Simulation summary

L10 NiFe [P4/mmm], (101) surface, 6.2 Å film
functional: r²SCAN+rVV10
computed band gap: 0.00 eV